Computed values

[r2SCAN+rVV10//rev-vdW-DF2] reaction Ru(dmpd)* → Ru* + dmpd* on Ru(10-11), dmpd: 2,4-dimethylpentadienyl (remark: the same calculation in rev-vdW-DF2 missed its lab check; no saddle, as the path falls straight to the products): maximum energy along the proposed reaction path, relative to the adsorbed reactant = 0.47 eV
[rev-vdW-DF2] atomic Ni adsorbed on Ni/Si-terminated NiSi(111), supercell area of 1.16 nm² (remark: lies above a mixture of thinner and denser layers in rev-vdW-DF2; may be far too high, as forms that rebuild the surface were set aside): work function at a coverage of 10.4 per nm² = 4.89 eV, average Bader charge per adsorbate at a coverage of 10.4 nm⁻² = -0.27 e
[r2SCAN-D4/SMD//B3LYP-D4 with 12 explicit outer waters] H⁺ dissociation from CH₃N₄⁺ (the conjugate acid of CH₂N₄) in aqueous medium, ligand, in any protonation state: tetrazolate (remark: the method's mean absolute error on like measurements is 2.0 log units): −log K_a at 25 °C = -2.7
[PBE0-D3(BJ)//ωB97X-D3(BJ)] gaseous AlH2(NEt2), name: (diethylamido)dihydridoaluminium (remark: not checked against measurements): ionization energy (adiabatic) = 7.78 eV
[DD-PBE0 on HSE06 geometries] 3C-silicon carbide (#216), vacancy-hydrogen pair (V_Si–Hᵢ), 3C polytype, charge 0, spin 3/2, about C3v symmetry, nucleus: C with 3 Si at 1.85 Å, with the most spin, mean of 3 alike (remark: a state with opposed spins is lower; not HSE06's ground state): isotropic HFCC for ¹³C = 30.8 MHz, dipolar part of the ¹³C hyperfine interaction, (A∥ − A_iso)/2 = 21.0 MHz, ∫(ρ↑ − ρ↓) dV over the atom's Voronoi cell = 0.717 electrons
[DFT-r2SCAN] low-density amorphous InGaZnO₄ (5.24 g/cm³), O atom (bonded to 1 In, 1 Ga and 2 Zn at 1.88 to 2.29 Å), quenched, defect-free, sample ID 1 (remark: such values missed their lab check; a learned potential made the glass): ¹⁷O quadrupole coupling C_Q (eQV_zz/h) = 1.86 MHz, asymmetry parameter η of the electric field gradient tensor = 0.69
[rev-vdW-DF2] the reaction BI3* → BI2* + I* on Cu(111) (remark: not checked against measurements): ΔE_rxn (species adsorbed separately) = -0.39 eV
[DFT-HSE06] h-BN (P63/mmc), interstitial H next to interstitial H, at the measured lattice, charge -1, spin 1/2, about C2h symmetry, nucleus: N with 3 B at 1.44 to 1.45 Å, 3.49 Å from the atom with the most spin, mean of 2 alike (remark: this charge is never the stable one): smallest-magnitude principal value of the ¹⁴N hyperfine tensor = -0.09 MHz, ¹⁴N HFC principal value A_ii (second largest in magnitude) = -0.30 MHz, A(¹⁴N) principal value (largest in magnitude) = 0.56 MHz, core-polarization contribution to the ¹⁴N isotropic hyperfine coupling constant = -0.27 MHz
[RPBE//r2SCAN+rVV10] Si(111) with a monolayer of hydrogen (one H bound to each top Si), reaction Si-H* + Si2Cl6 → Si-Si(SiCl3)Cl2* + HCl (ligand exchange on a hydrogen-ended surface; SiCl3 = trichlorosilyl), cell area 1.15 nm² (remark: not checked against measurements): reactant adsorption energy (negative if bound) = 0.17 eV, E_rxn (non-interacting reactants to non-interacting products) = 1.27 eV, energy change on going from infinitely separated reactants to surface-bound products, before any desorb = 1.31 eV, E_des of the gas-phase product = -0.04 eV
[B2GP-PLYP-D3(BJ)//ωB97X-D3(BJ)] gaseous RhOI⁻, quartet, anion of: iodooxorhodium (remark: the doublet is spin-contaminated, so the true gap may differ much): doublet-state electronic energy with respect to the quartet state = 0.33 eV
[B3LYP-D4/C-PCM with 12 explicit outer waters] [TiO(C₂H₄NO₂)(OH)₃(H₂O)]²⁻ anion in water, octahedral, singlet, ligand bound by 1 amine N; ligand, in any protonation state: glycinate: Ti–N(ligand amine) distance (mean) = 2.277 Å, mean Ti=O distance = 1.684 Å, average titanium–hydroxide bond distance = 1.970 Å, average Ti–OH₂ bond length = 2.624 Å, number of H-bonds donated by the solute to the outer waters = 2, number of hydrogen bonds accepted from outer-sphere water molecules = 12
[ωB97M-V//ωB97X-D3(BJ)] gas-phase dissociative ionization e⁻ + BMe2(OAc) → BMe(OAc) + CH3⁺ + 2 e⁻ (remark: not checked against measurements): thermochemical threshold at 0 K = 13.28 eV
[transition-state theory on ωB97M-V//r2SCAN+rVV10] β-Si3N4(0001) with 6.0 OH and 6.0 NH per nm², reaction O-H* + HfCpCl3 → O-HfCl3* + CpH (HfCpCl3 = trichloro(cyclopentadienyl)hafnium), 1.50 nm² cell, gas at 10 Pa (remark: r2SCAN+rVV10 missed its lab check on sticking probabilities; includes a surface proton's move; the slab has a lower form; with estimated vibrations): base-10 logarithm of the per-site net rate in s⁻¹ at 150 °C, assuming no competing reactions = -9.4, base-10 logarithm of the per-site net rate in s⁻¹ at 250 °C, assuming no competing reactions = -7.7, base-10 logarithm of the per-site net rate in s⁻¹ at 350 °C, assuming no competing reactions = -6.8, base-10 logarithm of the per-site net rate in s⁻¹ at 450 °C, assuming no competing reactions = -6.0
[RPBE//rev-vdW-DF2] adlayer of bromine atoms on the Si/Ti-terminated (131) facet of TiSi₂ in the C54 structure (unit cell with a < b < c), supercell area of 1.11 nm² (remark: not checked against measurements): ΔE_f per adsorbate at 8.1 nm^-2 vs. Br₂(g), mean = -1.31 eV, ΔE_f per adsorbate at 9.0 nm^-2 vs. Br₂(g), mean = -1.10 eV
[r2SCAN+rVV10] clean RuAl(110), C atom (bonded to 3 H and Al, and to Ru of the surface) of intact adsorbed AlMe2Cl, adsorbed at an areal density of 1.00/nm² (remark: at best metastable, as a reacted form is lower): smallest bond length d(C–H) = 1.09 Å, C-H bond length (max) = 1.12 Å, interatomic distance between bonded C and Al atoms = 2.10 Å, d(C–Ru_surf) = 2.35 Å, perpendicular height above the outermost heavy atom of the adsorbate-free substrate = 2.5 Å
[DFT-PBEsol] pseudomorphic Au on Pt(110) (remark: the same calculation in r2SCAN+rVV10 missed its lab check on wetting): wetting energy per atom for monolayer 1 (relative to unstrained bulk metal, negative if wetting is favorable) = -0.50 eV, film growth energy per atom for monolayer 2, referenced to the relaxed bulk metal = -0.04 eV, film growth energy per atom for monolayer 3, referenced to the relaxed bulk metal = -0.05 eV, difference in surface energy between the 1 ML-covered and clean substrate, film atoms referenced to the bulk metal = -0.73 J/m^2, adsorption energy per atom of the first monolayer, free-atom reference (positive = exothermic) = 4.23 eV, subsurface burial energy of the first monolayer, per atom (negative if burial is favored) = 0.67 eV
[r2SCAN+rVV10] phosphosilicate glass with one P to eight Si (modelled as Si32P4O74), reaction P-O + H2O → P-OH + H-O of one molecule with one P-O bond, at one 1.59 Å bond picked as typical, with the attacked P bonded to 4 O, and the leaving O to 2 P at an angle of 133° to the bond, with the molecule beside it, before it reacts (remark: the glass is a bond-switching model): net atomic charge on the attacked P (Bader) = 3.79 e, leaving O Bader charge = -1.57 e, net atomic charge of the molecule's O from Bader analysis = -1.27 e, Bader charge q(H) of the transferred atom = 0.61 e
[r2SCAN+rVV10] a free-standing (001) film of 12 cation layers cut from polar orthorhombic (Pca21) HfO2, polar axis c, 1×2 cell, with 1 × (O²⁻ added on the positive face and O²⁻ taken off on the negative face) per 52 Å² cell (remark: not checked against measurements; rough, as the bare film leaves this phase): energy change relative to the bare film per pair of surface charges added (negative = favorable) = 1.393 eV
[HISS] gallium(III) nitride (GaN), substitutional arsenic impurity at the gallium site (AsGa), μ_tot(q = +2) = 0 μB, μ_tot(q = +1) = 1 μB (remark: one charge is never the lowest (negative U); such barriers missed their lab check, and real ones can be far lower): classical barrier for hole capture at charge state +1 (configuration-coordinate diagram) = 0.39 eV
[DFT-r2SCAN] cobalt disilicide (CoSi₂) (#225), boron interstitial (Bᵢ): relaxation volume in a 192-site supercell = 6.4 Å³, distance from the point-defect atom to the closest silicon atom = 1.87 Å, Bader net charge of the boron atom forming the defect = -0.99 e
[CCSD(T)//ωB97X-D3(BJ)] gaseous AlH(NMe2), name: (dimethylamido)hydridoaluminium (remark: not checked against measurements): vertical ionization potential = 7.52 eV, ionization energy (adiabatic) = 6.66 eV, EA_v = 0.72 eV, EA_adiab = 1.10 eV, anion vertical detachment energy = 1.36 eV
[r2SCAN+rVV10] Ce-doped polar orthorhombic ZrO₂ (Pca2₁) with Ce on 18.8% of cation sites, zero stress, single Zr₂₆Ce₆O₆₄ SQS, homogeneous polarization switching via Pbcm, O ions crossing the cation planes (remark: this method missed its lab check; real films switch at far lower fields): homogeneous-switching coercive field from the path's steepest slope, forward = 11.8 MV/cm, theoretical intrinsic coercivity from the steepest slope of the polarization-reversal path, backward = 11.5 MV/cm
[DFT-HSE06] α-quartz silicon dioxide, potassium interstitial (Kᵢ), most stable geometry for each charge state (remark: a doubtful state; not checked against measurements): transition level ε(+/-) measured from the VBM = 6.49 eV
[DFT-PBEsol] rutile TiO2 with 2 Al for Ti and 1 O vacancy in 8 formula units, one quasi-random cell, stress-free (remark: not checked against measurements): energy relative to 0.75 rutile TiO2 + 0.125 corundum Al2O3 = 212.0 meV per formula unit